Simulation summary

- CdSb2 (space group Pa-3, No. 205): PET-MAD-S 1.6 (machine-learned potential) Hill shear modulus 4.67 GPa, Hill Young's modulus EH 13.50 GPa, total energy with respect to the I4122 structure 192.1 meV atom⁻¹, νH 0.447, speed of sound (longitudinal, polycrystalline) 2.682 km s⁻¹, S-wave velocity of the polycrystalline material 0.832 km s⁻¹
- GaBaBO4 (space group Pnma, No. 62), on the lattice of PbGaBO4: GW (G₀W₀@r2SCAN) calculated bandgap 5.4 eV